First-principles data

formula & space group & system & method & total spin magnetic moment of the cell [μB] & largest on-site spin moment [μB] \\
\hline
Mg$_4$SnGeSi$_2$N$_8$ & #1 & neutral silicon monovacancy ($\mathrm{V_{Si}}$) (site 1 of 2), 32-atom simulation cell & BLYP & 2 & 0.519 \\